{"formula": "Al(111) on Sr-ended SrVO3(001) (cubic perovskite structure)", "xc": "r2SCAN+rVV10", "remark": "this method failed its lab check", "interface separation energy [J/m²]": 1.06, "Wad (capped at 2γ_metal) [J/m²]": 1.06, "contact angle θ [deg]": 88}
{"formula": "MgPd (110) grown on Si3Ge (112) [diamond structure (110)]", "xc": "r2SCAN+rVV10", "remark": "this method failed a lab check: work of separation", "work of separation per unit area [J/m²]": 2.50}
{"formula": "Im-3m Mo(111) on Pm-3m PrB6(111)", "xc": "r2SCAN+rVV10", "work of separation per unit area [J/m²]": 2.92, "minimum atom–atom distance between film and substrate [Å]": 2.04, "contact potential difference [eV]": -0.05}
{"formula": "CuBSe2 (110) grown on AgYTe2 (100)", "xc": "r2SCAN+rVV10", "work of separation per unit area [J/m²]": 0.29, "minimum atom–atom distance between film and substrate [Å]": 2.30, "interface dipole Δ [eV]": -0.46}
{"formula": "Cu (111) grown on GeSb2Te4 (0001)", "xc": "r2SCAN+rVV10", "remark": "this method failed a lab check: work of separation", "work of separation per unit area [J/m²]": 1.10}
{"formula": "CoS2 (100) grown on AlInN2 (100) [wurtzite (11-20)]", "xc": "r2SCAN+rVV10", "remark": "this method failed a lab check: work of separation", "work of separation per unit area [J/m²]": 2.07}
{"formula": "Mo (111) grown on VB2 (10-11)", "xc": "r2SCAN+rVV10", "work of separation per unit area [J/m²]": 4.07, "minimum atom–atom distance between film and substrate [Å]": 2.04, "contact potential difference [eV]": -0.72}
{"formula": "Fm-3m TiN(100) on P63/mmc Er(0001)", "xc": "r2SCAN+rVV10", "work of separation per unit area [J/m²]": 2.62, "minimum atom–atom distance between film and substrate [Å]": 2.31, "contact potential difference [eV]": -0.51}